Task: estimate the PBEsol result for PbTiGeO5 (space group C2/c) (at 4 GPa).
Answer: absorption edge at α = 10 μm⁻¹ 2.737 eV, reflectance (589 nm) 22.47 %, real refractive index (589 nm) 2.802, extinction coefficient at 589 nm 0.019, real refractive index (193 nm) 2.207 and extinction coefficient at 193 nm 1.246

Q: What does HSE06 give for trigonal MgZn7S7Se (space group P3m1, #156) (keeping the CdZn7S7Se lattice)?
A: The absorption edge at α = 10 μm⁻¹ is 4.444 eV, the reflectance (589 nm) is 16.26 %, the real refractive index (589 nm) is 2.352, the extinction coefficient at 589 nm is 0.000, the real refractive index (193 nm) is 3.144 and the extinction coefficient at 193 nm is 1.112.

Q: What does r²SCAN give for monoclinic thallium cadmium mercury sulfide Tl4CdHgS4 (space group P2/m, #10) (keeping the Tl4CdHgSe4 lattice)?
A: The absorption edge at α = 10 μm⁻¹ is 2.346 eV, the reflectance (589 nm) is 29.54 %, the real refractive index (589 nm) is 3.357, the extinction coefficient at 589 nm is 0.271, the real refractive index (193 nm) is 1.304 and the extinction coefficient at 193 nm is 1.667.

Q: What does r²SCAN give for trigonal Cd2HgSe2Te (space group P3m1, #156)?
A: The absorption edge at α = 10 μm⁻¹ is 1.968 eV, the reflectance (589 nm) is 27.58 %, the real refractive index (589 nm) is 3.103, the extinction coefficient at 589 nm is 0.551, the real refractive index (193 nm) is 1.789 and the extinction coefficient at 193 nm is 1.603.

Task: estimate the HSE06+D3(BJ) result for monoclinic Sb4Se2S3 (space group C2/c, #15).
Answer: absorption edge at α = 10 μm⁻¹ 1.849 eV, reflectance (589 nm) 34.77 %, real refractive index (589 nm) 3.768, real refractive index (193 nm) 1.655 and extinction coefficient at 193 nm 2.000

Task: estimate the HSE06 result for tetragonal francium nickel hydride Fr2NiH4 (space group I4/mmm, #139) (at a pressure of 1.5 GPa).
Answer: absorption edge at α = 10 μm⁻¹ 4.281 eV, reflectance (589 nm) 8.440 %, real refractive index (589 nm) 1.819, extinction coefficient at 589 nm 0.000, real refractive index (193 nm) 1.587 and extinction coefficient at 193 nm 0.391

Task: estimate the B3PW91 result for trigonal SnZn7S7Se (space group P3m1, #156).
Answer: absorption edge at α = 10 μm⁻¹ 3.511 eV, reflectance (589 nm) 17.86 %, real refractive index (589 nm) 2.421, extinction coefficient at 589 nm 0.294, real refractive index (193 nm) 2.766 and extinction coefficient at 193 nm 1.267

Task: estimate the PBEsol result for Cu2CdSiTe4 (space group Aem2).
Answer: absorption edge at α = 10 μm⁻¹ 1.196 eV, reflectance (589 nm) 37.45 %, real refractive index (589 nm) 3.798, extinction coefficient at 589 nm 1.126, real refractive index (193 nm) 1.440 and extinction coefficient at 193 nm 2.232

Q: What does rSCAN give for tetragonal cadmium zinc sulfide Cd4ZnS5 (space group I-4m2, #119) (-2.4% equibiaxial strain in (001))?
A: The absorption edge at α = 10 μm⁻¹ is 3.200 eV, the reflectance (589 nm) is 19.60 %, the real refractive index (589 nm) is 2.565, the real refractive index (193 nm) is 2.413 and the extinction coefficient at 193 nm is 1.715.

Task: estimate the HSE06 result for orthorhombic Be2Zn2STe3 (space group Pmm2, #25) (at a pressure of 1.5 GPa).
Answer: absorption edge at α = 10 μm⁻¹ 3.837 eV, reflectance (589 nm) 20.79 %, real refractive index (589 nm) 2.676, extinction coefficient at 589 nm 0.000, real refractive index (193 nm) 2.687 and extinction coefficient at 193 nm 2.787

Task: estimate the HSE06 result for tetragonal potassium strontium arsenide KSrAs (space group P4/nmm, #129).
Answer: absorption edge at α = 10 μm⁻¹ 2.527 eV, reflectance (589 nm) 22.63 %, real refractive index (589 nm) 2.804, extinction coefficient at 589 nm 0.164, real refractive index (193 nm) 1.019 and extinction coefficient at 193 nm 1.345

Task: estimate the PBE0 result for trigonal Cd2Zn2Se3Te (space group P3m1, #156).
Answer: absorption edge at α = 10 μm⁻¹ 3.677 eV, reflectance (589 nm) 18.94 %, real refractive index (589 nm) 2.540, extinction coefficient at 589 nm 0.059, real refractive index (193 nm) 2.477 and extinction coefficient at 193 nm 2.020

Q: What does r²SCAN give for zinc-blende MgTe?
A: The absorption edge at α = 10 μm⁻¹ is 4.066 eV, the reflectance (589 nm) is 17.46 %, the real refractive index (589 nm) is 2.436, the extinction coefficient at 589 nm is 0.000, the real refractive index (193 nm) is 2.262 and the extinction coefficient at 193 nm is 2.124.

Task: estimate the r²SCAN+D3(BJ) result for orthorhombic Cu2BiSbS2Cl4 (space group Amm2, #38).
Answer: absorption edge at α = 10 μm⁻¹ 1.790 eV, reflectance (589 nm) 28.82 %, real refractive index (589 nm) 3.165, extinction coefficient at 589 nm 0.662, real refractive index (193 nm) 1.642 and extinction coefficient at 193 nm 2.027

Task: estimate the r²SCAN result for CdZnTe2 (space group P-4m2) (+1% uniaxial strain along [110]).
Answer: absorption edge at α = 10 μm⁻¹ 2.586 eV, reflectance (589 nm) 27.44 %, real refractive index (589 nm) 3.185, extinction coefficient at 589 nm 0.207, real refractive index (193 nm) 1.554 and extinction coefficient at 193 nm 2.398

Task: estimate the sX-LDA result for cubic strontium titanium platinum oxide Sr2TiPtO6 (space group Fm-3m, #225).
Answer: absorption edge at α = 10 μm⁻¹ 3.986 eV, reflectance (589 nm) 17.35 %, real refractive index (589 nm) 2.428, extinction coefficient at 589 nm 0.000, real refractive index (193 nm) 2.296 and extinction coefficient at 193 nm 1.645

Q: What does M08-SO give for rhombohedral Cd2Zn3S4Te (space group R3m, #160) (keeping the Mg2Zn3S4Te lattice)?
A: The absorption edge at α = 10 μm⁻¹ is 4.828 eV, the reflectance (589 nm) is 15.89 %, the real refractive index (589 nm) is 2.326, the extinction coefficient at 589 nm is 0.001, the real refractive index (193 nm) is 3.158 and the extinction coefficient at 193 nm is 0.827.

Q: What does PBEsol give for chalcopyrite CdSiAs2?
A: The absorption edge at α = 10 μm⁻¹ is 1.726 eV, the reflectance (589 nm) is 46.12 %, the real refractive index (589 nm) is 4.663, the extinction coefficient at 589 nm is 1.596, the real refractive index (193 nm) is 1.237 and the extinction coefficient at 193 nm is 2.432.

Task: estimate the r²SCAN+rVV10 result for monoclinic SnS2O8 (space group C2/m, #12).
Answer: absorption edge at α = 10 μm⁻¹ 4.902 eV, reflectance (589 nm) 7.226 %, real refractive index (589 nm) 1.735, extinction coefficient at 589 nm 0.000, real refractive index (193 nm) 1.850 and extinction coefficient at 193 nm 0.247

Q: What does r²SCAN give for monoclinic strontium magnesium oxide SrMgO4 (space group C2, #5)?
A: The absorption edge at α = 10 μm⁻¹ is 4.071 eV, the reflectance (589 nm) is 8.853 %, the real refractive index (589 nm) is 1.847, the extinction coefficient at 589 nm is 0.000, the real refractive index (193 nm) is 1.992 and the extinction coefficient at 193 nm is 0.136.

Task: estimate the DD-r²SCANH result for hexagonal silver aluminum oxide AgAlO2 (space group P63/mmc, #194) (+2.4% (11-20) biaxial strain, out-of-plane dimension fixed).
Answer: absorption edge at α = 10 μm⁻¹ 4.765 eV, reflectance (589 nm) 13.64 %, real refractive index (589 nm) 2.171, extinction coefficient at 589 nm 0.000, real refractive index (193 nm) 1.595 and extinction coefficient at 193 nm 1.544

Q: What does LAK give for monoclinic lanthanum indium bismuth selenide LaIn2BiSe4 (space group P2/m, #10)?
A: The absorption edge at α = 10 μm⁻¹ is 1.964 eV, the reflectance (589 nm) is 39.88 %, the real refractive index (589 nm) is 4.308, the extinction coefficient at 589 nm is 0.699, the real refractive index (193 nm) is 0.758 and the extinction coefficient at 193 nm is 1.771.

Task: estimate the r²SCAN result for monoclinic Ba2BiTaO6.
Answer: absorption edge at α = 10 μm⁻¹ 3.629 eV, reflectance (589 nm) 16.69 %, real refractive index (589 nm) 2.381, extinction coefficient at 589 nm 0.000, real refractive index (193 nm) 1.896 and extinction coefficient at 193 nm 1.523

Q: What does LDA give for 4H-SnS2 (uniaxial strain ε = -2% along [11-20])?
A: The absorption edge at α = 10 μm⁻¹ is 2.478 eV, the reflectance (589 nm) is 29.83 %, the real refractive index (589 nm) is 3.385, the extinction coefficient at 589 nm is 0.262, the real refractive index (193 nm) is 2.368 and the extinction coefficient at 193 nm is 2.585.
In the lab, unstrained SnS2 (P-3m1) shows a refractive index of 2.16 (along c).